First-principles data

## CH2NC(a) → CH2(a) + CN(a), IrAl(110), Al/Ir termination
rev-vdW-DF2 results
N-C distance in the transition state (breaking bond): 2.04 Å
magnitude of the transition state's imaginary frequency (rigid slab): 315 cm-1
net Bader charge on the adsorbate in the transition state: -0.65 e
zero-point correction to the forward barrier: -0.06 eV

## CH2NC(CH2)N* dissociation to CH2CN* + CH2N* on NiSi2(111)-Si
rev-vdW-DF2 results
N-C distance in the transition state (breaking bond): 1.93 Å
magnitude of the transition state's imaginary frequency (rigid slab): 205 cm-1
net Bader charge on the adsorbate in the transition state: -1.60 e
zero-point correction to the forward barrier: -0.08 eV

## CH3NCH(a) → CH3(a) + HCN(a), Ti5Si3(0001), Si/Ti termination
rev-vdW-DF2 results
remark: the program warned about an electronic state
N-C distance in the transition state (breaking bond): 2.07 Å
magnitude of the transition state's imaginary frequency (rigid slab): 486 cm-1
net Bader charge on the adsorbate in the transition state: -1.73 e
zero-point correction to the forward barrier: -0.14 eV

## CH3CH(CH3)NCHCNCH(CH3)CH3* dissociation to CH3CH(CH3)NCHC* + CH3CH(CH3)N* on CoSi2(111)-Si
rev-vdW-DF2 results
N-C distance in the transition state (breaking bond): 2.16 Å
magnitude of the transition state's imaginary frequency (rigid slab): 262 cm-1
net Bader charge on the adsorbate in the transition state: -2.11 e
zero-point correction to the forward barrier: -0.08 eV

## dissociation step *CNC(CH3)NC → *CH3CNC + *CN on the (111) facet of Rh
rev-vdW-DF2 results
N-C distance in the transition state (breaking bond): 2.01 Å
magnitude of the transition state's imaginary frequency (rigid slab): 365 cm-1
net Bader charge on the adsorbate in the transition state: -0.81 e
zero-point correction to the forward barrier: -0.10 eV

## CH2NC(a) → CH2(a) + CN(a), NiSi(111), Ni/Si termination
rev-vdW-DF2 results
remark: the surface itself rearranges
N-C distance in the transition state (breaking bond): 2.46 Å
magnitude of the transition state's imaginary frequency (rigid slab): 229 cm-1
net Bader charge on the adsorbate in the transition state: -2.15 e
zero-point correction to the forward barrier: -0.12 eV

## surface reaction CH2CNC_ads → CH2C_ads + CN_ads over Ni(111)
rev-vdW-DF2 results
N-C distance in the transition state (breaking bond): 1.84 Å
magnitude of the transition state's imaginary frequency (rigid slab): 412 cm-1
net Bader charge on the adsorbate in the transition state: -0.85 e
zero-point correction to the forward barrier: -0.05 eV

## surface reaction CH3CH(O)CH2N(CH2)CH2(a) → CH3CH(O)CH2NCH2(a) + CH2(a) over Ni-terminated Ni2Si(100) (δ phase, axes b < a < c)
rev-vdW-DF2 results
N-C distance in the transition state (breaking bond): 2.06 Å
magnitude of the transition state's imaginary frequency (rigid slab): 397 cm-1
net Bader charge on the adsorbate in the transition state: -1.18 e
zero-point correction to the forward barrier: -0.13 eV

## elementary step CHNC* → CH* + CN* on Si-terminated IrSi(011) (b < a < c setting)
rev-vdW-DF2 results
N-C distance in the transition state (breaking bond): 2.17 Å
magnitude of the transition state's imaginary frequency (rigid slab): 314 cm-1
net Bader charge on the adsorbate in the transition state: -1.11 e
zero-point correction to the forward barrier: -0.08 eV

## reaction Me-amd* → CH3CNCH3* + CH3N* on Si-terminated MnP-type RhSi(011) (axes b < a < c), Me-amd: N,N'-dimethylacetamidinate
rev-vdW-DF2 results
N-C distance in the transition state (breaking bond): 2.10 Å
magnitude of the transition state's imaginary frequency (rigid slab): 225 cm-1
net Bader charge on the adsorbate in the transition state: -1.50 e
zero-point correction to the forward barrier: -0.11 eV